Simulation summary

- antipolar orthorhombic (Pbca) ZrO2 with Al on 6.25% of the cation sites and compensating vacancies on 1.56% of the O sites, clamped to the polar phase's (001) plane at 0% biaxial strain, in its own lowest orientation, one quasi-random Zr30Al2O63 cell: DFT-LDA (remark: not checked against measurements) total energy difference with respect to the Pca2_1 ferroelectric film 6.1 meV per formula unit